Relaxed structures from a DFT study of the reaction SiH2I2* → SiH2I* + I* on Si-terminated TaSi2(10-12) precovered with 3.9 N(CH3)2 per nm²

They can include metastable forms and reference structures, such as a clean host or a free molecule. Learned potentials proposed many of the starting structures, and made any amorphous part.

A slab (C12H36N6Si60Ta27), relaxed in rev-vdW-DF2 with the first 45 atoms held:
141
Lattice="14.3049 0 0 -4.6427 10.6756 0 0 0 25" pbc="T T F"
Si 10.787 1.638 6
Si 6.519 2.264 6.038
Si -0.298 5.197 6
Si 9.74 5.822 6.038
Si 2.923 8.755 6
Si -1.344 9.381 6.038
Si 13.721 0.529 6.488
Si 2.636 4.087 6.488
Si 5.857 7.646 6.488
Ta 8.317 0.564 6.88
Si 4.068 1.101 6.86
Ta 11.538 4.123 6.88
Si 7.289 4.66 6.86
Ta 0.454 7.681 6.88
Si 10.509 8.218 6.86
Ta 0.257 3.004 7.31
Ta 3.478 6.563 7.31
Ta 6.698 10.121 7.31
Ta 1.67 0.107 7.74
Ta 4.891 3.665 7.74
Ta 8.112 7.224 7.74
Si 9.069 3.049 7.759
Si -2.015 6.607 7.759
Si 1.205 10.166 7.759
Si 12.182 1.921 8.132
Si 1.098 5.48 8.132
Si 4.319 9.038 8.132
Si 6.761 2.045 8.581
Si 2.493 2.671 8.62
Si 9.981 5.604 8.581
Si 5.714 6.229 8.62
Si -1.103 9.162 8.581
Si 8.935 9.788 8.62
Si 9.695 0.936 9.069
Si -1.389 4.494 9.069
Si 1.831 8.053 9.069
Si 0.042 1.508 9.442
Si 3.263 5.067 9.442
Si 6.483 8.625 9.442
Ta 4.291 0.971 9.461
Ta 7.512 4.53 9.461
Ta 10.733 8.088 9.461
Ta 10.536 3.411 9.891
Ta -0.548 6.97 9.891
Ta 2.672 10.528 9.891
Ta 11.945 0.52 10.283
Si 5.034 3.436 10.287
Ta 0.864 4.069 10.309
Si 8.269 7.028 10.3
Ta 4.075 7.628 10.275
Si -2.811 10.593 10.311
Si 8.191 2.312 10.688
Si 11.405 5.868 10.708
Si 0.304 9.439 10.697
Si 4.907 10.181 11.143
Si 12.77 3.079 11.187
Si 1.696 6.617 11.169
Si 2.704 2.481 11.28
Si 5.896 6.049 11.265
Si 9.134 9.626 11.299
Si 5.646 1.361 11.709
Si 8.918 4.917 11.724
Si -2.155 8.472 11.738
Ta 0.302 1.429 11.992
Ta 3.539 4.957 12
Ta 6.747 8.557 11.977
Si 10.365 1.916 12.205
Si -0.736 5.457 12.168
Si 2.511 9.015 12.176
Ta 6.509 3.793 12.327
Ta 9.749 7.374 12.337
Ta 3.333 0.241 12.353
Ta 7.898 0.863 12.8
Si 12.184 0.314 12.88
Si 1.083 3.916 12.943
Ta 11.159 4.389 12.865
Si 4.309 7.404 12.894
Ta 0.113 7.936 12.86
Si 4.171 2.662 13.236
Si 7.29 6.336 13.28
Si -3.68 9.867 13.324
Si 8.714 3.262 13.53
Si 4.925 9.76 13.546
Si -2.324 6.811 13.566
Si 1.006 10.409 13.596
Si 12.838 2.517 13.83
Si 1.919 6.206 13.783
N 9.841 3.937 14.822
N -1.06 7.371 14.817
H -0.676 5.301 15.032
N 6.788 6.339 14.963
H 6.416 4.265 15.136
H 9.296 5.976 15.057
N -3.8 9.89 15.079
H 1.77 1.1 15.226
H 10.324 1.899 15.187
H 9.354 8.146 15.201
H 7.169 8.392 15.211
H -1.417 9.42 15.169
H 12.453 0.043 15.426
N 13.109 2.04 15.529
H 2.45 3.905 15.535
H 5.029 5.306 15.528
N 2.396 6.009 15.472
C 6.127 5.221 15.608
C 10.128 2.822 15.747
C 9.566 5.113 15.667
C -0.76 6.196 15.659
C 6.675 7.561 15.734
H 2.492 8.104 15.695
C -1.084 8.537 15.712
C 1.439 0.278 15.878
H 5.616 7.853 15.888
C 9.923 8.816 15.862
H -0.008 3.706 15.97
H -0.061 8.721 16.08
C 12.549 0.861 16.157
C 2.517 4.771 16.21
H 10.483 5.355 16.232
H 0.18 6.349 16.202
C 2.611 7.187 16.293
H 9.259 2.647 16.408
H 11 3.077 16.361
H 8.754 4.902 16.386
H -1.577 6.041 16.389
H 10.68 8.202 16.386
C -0.67 2.998 16.481
H -2.329 10.602 16.456
H 0.72 0.675 16.605
H 11.549 1.024 16.607
H -1.733 8.35 16.585
H 9.237 9.21 16.631
H 3.483 4.712 16.746
H 6.401 5.171 16.68
H 3.63 7.186 16.726
H 7.139 7.436 16.733
H 13.199 0.519 16.98
H -1.45 3.577 17.02
H 1.721 4.68 16.98
H 1.899 7.233 17.145
H -0.067 2.483 17.251
